Calculated properties

CoPd2Pt2 (I4/mmm), (103) surface, ending in Pd over Pt by r2SCAN meta-GGA => Pd surface-atom displacement along the outward normal, referenced to the slab center -0.05 Å
Cd7ZnTe8 (cadmium zinc telluride) (F-43m), Zn vacancy hopping, ion charge: 2, path: the easiest by r²SCAN+rVV10 on a learned potential's paths => Em (hops between the migrating species' own sites only) 1.88 eV
(100) intermetallic CaPdIn4 surface (Cmcm), top layer CaPdIn4, then CaPdIn4 by r2SCAN meta-GGA => Ca surface-atom displacement along the outward normal, referenced to the slab center -0.10 Å, Pd surface-atom displacement along the outward normal, referenced to the slab center -0.13 Å
Ba2Si3O8 (P21), Al_Si defect, site 2a: 0.47 0.53 0.81 by r²SCAN with HSE06 band edges => unpaired electron count at charge 0 1, unpaired electron count at charge -1 0.00
(010) Mn3(BO3)2 surface (Pnnm), top layer O, then B, 2 O and 3 Mn by r²SCAN+U => computed energy gap at the surface 1.91 eV
beta-Si3N4 (P63/m), P on Si's site next to P on Si's site by PBE0 (remark: some electrons of P_Si–P_Si(-4) may be the host's own; P_Si–P_Si(-4) may not be converged; some electrons of P_Si(-3) may be the host's own) => binding energy Eb (energy released on pairing) for (P_Si-P_Si)′′′′ from P_Si′′′ + P_Si′ -0.39 eV
(011) TlNO3-III surface, top layer O, then N and O, from the bulk band edges by r2SCAN meta-GGA => VBM depth below vacuum 6.72 eV
(0001) intermetallic Ca2MnIr3 surface (R-3m), top layer half a layer of Mn, then Ca by r2SCAN meta-GGA => surface energy per unit area 1.34 J m⁻²
Na5MnO4 (sodium manganese oxide) (Pmn21), (010) slab, top layer 2 Na, then Na, from the bulk band edges by r²SCAN+U => VBM depth below vacuum 2.64 eV
monoclinic ZrO2 (P21/c), interstitial Co by r²SCAN with HSE06 band edges => transition level ε(+/0) measured from the VBM 4.00 eV, transition level ε(+/0) measured down from the CBM 1.21 eV, transition level ε(0/-) measured from the VBM 4.42 eV, transition level ε(0/-) measured down from the CBM 0.79 eV
Co2(OH)3Cl (C2/m), (31-1) surface, ending in OHCl over 2 Co and, on the other side, ending in Co2O4H4 over OHCl by r²SCAN+U => surface energy averaged over both terminations 0.69 J m⁻², energy of filled surface states above the top of the valence band 0.19 eV, empty surface state depth below EC 0.43 eV, mean tensile surface stress averaged over in-plane directions -0.1 N/m
TiSn7O16 (titanium tin oxide) (Immm), Ti_Sn defect, Wyckoff 4i, x = 0, y = 0, z = 0.25, growth conditions giving the defect its lowest formation energy by r²SCAN with HSE06 band edges => E_f(q = 0, EF = E_VBM) 0.20 eV, E_f(q = -1, EF = E_VBM) 3.94 eV
ZnWN2 (zinc tungsten nitride) (P63/mmc), Mn_Zn defect by r²SCAN with HSE06 band edges (remark: Its formation energy is below zero at every Fermi level, so either the crystal takes up this defect in bulk, or a competing phase that would limit it isn't listed) => unpaired electron count at charge 0 5
(121) C4H14MnN8O6 surface (P-1), top layer O, then H by r²SCAN+rVV10 => surface energy per unit area 0.22 J m⁻²
(001) calcium ferrite-type CaAl2O4 surface, top layer O, then CaO, from the bulk band edges by r2SCAN meta-GGA => electron affinity (EA) 1.45 eV
zincite (ZnO), Al_Zn–Cl_O by r2SCAN meta-GGA => energy of the lowest-lying structure found with net charge +2 and pair distance 3.23 Å, referenced to the closest pair -0.43 eV, energy of the lowest-lying structure found with net charge +2 and pair distance 3.79 Å, referenced to the closest pair -0.58 eV, energy of the lowest-lying structure found with net charge +2 and pair distance 4.57 Å, referenced to the closest pair -0.63 eV
Ge4TeSe3 (Pmn21), (110) surface, ending in GeSe over Ge, from the bulk band edges by HSE06 hybrid DFT => VBM depth below vacuum 4.75 eV
nowackiite (Cu6Zn3As4S12), Al_Zn defect by HSE06 hybrid DFT (remark: further charges may be stable) => transition level ε(+/-) measured from the VBM 0.96 eV, transition level ε(+/-) measured down from the CBM 0.67 eV
Ba2HfS4 (I4/mmm), (110) surface, ending in half a plane of S over Ba2HfS2, from the bulk band edges by HSE06 hybrid DFT => electron affinity (EA) 4.62 eV
(110) LiGe2N3 surface (Cmc21), top layer LiGeN, then N, from the bulk band edges by HSE06 hybrid DFT => electron affinity (EA) 2.14 eV
Ruddlesden-Popper Sr2TiO4 (I4/mmm), Sr migration by the vacancy mechanism, charge: 2, path: the easiest that leads in all three directions by r²SCAN on a learned potential's paths => migration barrier Em for 3D percolation 4.40 eV
marcasite FeTe2 (Pnnm), (101) surface, ending in Te over Fe by r2SCAN meta-GGA => Te surface-atom displacement along the outward normal, referenced to the slab center -0.07 Å
(1-11) SrCo(CO3)2 surface (P-1), top layer O, then O and SrCoC2O2 by r²SCAN+U => surface energy per unit area 0.47 J m⁻²
Y6PdBr10 (yttrium palladium bromide) (P-1), Te_Br defect, Wyckoff 2i, x = 0.45, y = 0.82, z = 0.09, growth conditions giving the defect its lowest formation energy by r²SCAN+rVV10 with HSE06 band edges (remark: further charges may be stable) => ΔHf (EF = E_VBM + Eg/2) 0.17 eV